- rhombohedral GaAl6N7 (No. 160), under 10 GPa pressure: r2SCAN hole mass (harmonic mean over directions) 0.737 m_e